{"compound": "Ba8SrAu4ReO16", "space_group": "Pm", "method": "DFT-r2SCAN", "remark": "the magnetic order is undecided", "magnetic moment per atom [μB per atom]": 0.0}
{"compound": "V6MnGa", "space_group": "Pm-3", "method": "DFT-r2SCAN", "magnetic moment per atom [μB per atom]": 0.0}
{"compound": "HfSe2S", "space_group": "P21/m", "method": "HSE06+D3", "magnetic moment per atom [μB per atom]": 0.0}
{"compound": "NaCu2S2", "space_group": "P-3m1", "method": "DFT-r2SCAN", "magnetic moment per atom [μB per atom]": 0.0}
{"compound": "Ga(NO2)(NO3)4", "space_group": "C2", "method": "r2SCAN+rVV10", "magnetic moment per atom [μB per atom]": 0.0}
{"compound": "Sc2Co3Ge5", "space_group": "Cmc21", "method": "DFT-PBEsol", "magnetic moment per atom [μB per atom]": 0.0}
{"compound": "LiCr3O8", "space_group": "Pnnm", "method": "r2SCAN+U", "magnetic moment per atom [μB per atom]": 0.0}
{"compound": "strontium monoaluminate (SrAl2O4)", "space_group": "C2", "method": "DFT-r2SCAN", "magnetic moment per atom [μB per atom]": 0.0}
{"compound": "6H-perovskite Ba3CeRu2O9", "method": "DFT-r2SCAN", "remark": "the magnetic order is undecided", "magnetic moment per atom [μB per atom]": 0.0}
{"compound": "Hf2Ge", "space_group": "I4/mcm", "method": "DFT-r2SCAN", "magnetic moment per atom [μB per atom]": 0.0}
{"compound": "PaMnSi", "space_group": "Pnma", "method": "DFT-r2SCAN", "magnetic moment per atom [μB per atom]": 0.0}
{"compound": "BiInS2", "space_group": "P4/nmm", "method": "DFT-HSE06", "magnetic moment per atom [μB per atom]": 0.0}
{"compound": "Mn(BF4)F", "space_group": "C2/c", "method": "r2SCAN+U", "magnetic moment per atom [μB per atom]": 0.0}
{"compound": "CuMg26Se27", "space_group": "Fm-3m", "method": "DFT-r2SCAN", "magnetic moment per atom [μB per atom]": 0.0}
{"compound": "CdAl5", "space_group": "P6/mmm", "method": "r2SCAN+rVV10", "magnetic moment per atom [μB per atom]": 0.0}
{"compound": "NbV2Te6", "space_group": "C2/m", "method": "r2SCAN+rVV10", "magnetic moment per atom [μB per atom]": 0.0}
{"compound": "O3-NaCrO2", "space_group": "R-3m", "method": "r2SCAN+rVV10", "magnetic moment per atom [μB per atom]": 0.0}
{"compound": "CaCu2O4", "space_group": "I41/amd", "method": "r2SCAN+U+rVV10", "magnetic moment per atom [μB per atom]": 0.0}
{"compound": "RbK2TbV2O8", "space_group": "P-3m1", "method": "r2SCAN+rVV10", "remark": "4f moments left out", "magnetic moment per atom [μB per atom]": 0.0}
{"compound": "CdSiF6", "space_group": "R-3", "method": "DFT-r2SCAN", "magnetic moment per atom [μB per atom]": 0.0}
{"compound": "Bi8In3GaNb4O28", "space_group": "P2/m", "method": "DFT-HSE06", "magnetic moment per atom [μB per atom]": 0.0}
{"compound": "Y2TeSe", "space_group": "R3m", "method": "r2SCAN+rVV10", "magnetic moment per atom [μB per atom]": 0.0}
{"compound": "CaNi2Al", "space_group": "P63/mmc", "method": "DFT-r2SCAN", "magnetic moment per atom [μB per atom]": 0.0}
{"compound": "Zn7Mo6O24", "space_group": "P-1", "method": "r2SCANh", "magnetic moment per atom [μB per atom]": 0.0}
{"compound": "Mn5B3", "space_group": "I4/mcm", "method": "DFT-r2SCAN", "magnetic moment per atom [μB per atom]": 1.1}
{"compound": "Ba7LuTa16O48", "space_group": "Cm", "method": "B3LYP", "remark": "the magnetic order is undecided", "magnetic moment per atom [μB per atom]": 0.0}
{"compound": "CrTa11N12", "space_group": "R32", "method": "DFT-PBEsol", "remark": "the magnetic order is undecided", "magnetic moment per atom [μB per atom]": 0.0}
{"compound": "HfTi4N4", "space_group": "C2/m", "method": "DFT-r2SCAN", "magnetic moment per atom [μB per atom]": 0.0}
{"compound": "Sr24Ca7PdO32", "space_group": "R3m", "method": "PBE0", "remark": "the magnetic order is undecided", "magnetic moment per atom [μB per atom]": 0.0}
{"compound": "BaInP", "space_group": "Pnma", "method": "DFT-r2SCAN", "magnetic moment per atom [μB per atom]": 0.0}
{"compound": "Freon 12 (CCl2F2)", "space_group": "Fdd2", "method": "r2SCAN+rVV10", "magnetic moment per atom [μB per atom]": 0.0}
{"compound": "Y2GaSn", "space_group": "P21/m", "method": "r2SCAN+rVV10", "remark": "the magnetic order is undecided", "magnetic moment per atom [μB per atom]": 0.1}